Calculated properties

We ran rev-vdW-DF2 on C2H4* → 2 CH2* on Ru(0001) and found that its transition-state C–C bond length for the bond being broken is 1.99 angstrom, its ν_imag of the transition state (magnitude, slab frozen) is 552 cm⁻¹, its net QTAIM charge on the adsorbate in the transition state is -0.57 e and its zero-point vibrational energy correction to the forward reaction barrier is -0.12 eV.
We ran rev-vdW-DF2 on the reaction cyclo[C(C)CCHCHCH]* → CCHCHCHCC* on Rh(111) and found that its transition-state C–C bond length for the bond being broken is 1.94 angstrom, its ν_imag of the transition state (magnitude, slab frozen) is 373 cm⁻¹, its net QTAIM charge on the adsorbate in the transition state is -0.59 e and its zero-point vibrational energy correction to the forward reaction barrier is -0.06 eV.
When decomposition of adsorbed CCHCHCHCC to adsorbed CCHCHCHC and adsorbed atomic carbon on the Ir(211) surface is calculated with rev-vdW-DF2, the transition-state C–C bond length for the bond being broken is 2.07 angstrom, the ν_imag of the transition state (magnitude, slab frozen) is 326 cm⁻¹, the net QTAIM charge on the adsorbate in the transition state is -0.83 e and the zero-point vibrational energy correction to the forward reaction barrier is -0.05 eV.
We ran rev-vdW-DF2 on the reaction CCC(C)O* → CCO* + C2* on Mo(321) and found that its transition-state C–C bond length for the bond being broken is 1.87 angstrom, its ν_imag of the transition state (magnitude, slab frozen) is 379 cm⁻¹, its net QTAIM charge on the adsorbate in the transition state is -2.85 e and its zero-point vibrational energy correction to the forward reaction barrier is -0.05 eV.